Simulation summary

When an Al vacancy near the interface of SiO2 on the polar faces of Al0.25Ga0.75N (5.9 Å into the Al0.25Ga0.75N from interface 1, the metal face, (0001), of Al0.25Ga0.75N against SiO2, at a site bonded to 4 N) is calculated with hybrid DFT (HSE06) (remark: one site in one model; not converged with the cell's size; an unsure charge correction; this method missed its lab check), the vertical level above valence band of Al0.25Ga0.75N (charge -1 to -2) is 2.34 eV, the relaxation energy after the vertical transition (charge -1 to -2) is 0.69 eV, the vertical level above valence band of Al0.25Ga0.75N (charge -2 to -1) is 1.02 eV, the relaxation energy after the vertical transition (charge -2 to -1) is 0.63 eV and the mass-weighted displacement ΔQ between the charge states (-1/-2) is 2.5 amu^½ Å.

We ran HISS on interstitial-type N defect near the boundary of a SiO2 layer on Si3N4 (1.3 Å into the amorphous Si3N4 from interface 1, bonded to 1 N + 1 Si at charge +1, bonded to 1 N + 2 Si at charge -1, Fermi level at the VBM of amorphous Si3N4, against N2 molecules) (remark: one site in one model; not checked against measurements) and found that its formation energy (charge +1) is 1.42 eV, its formation energy (charge 0) is 2.46 eV and its formation energy (charge -1) is 5.68 eV.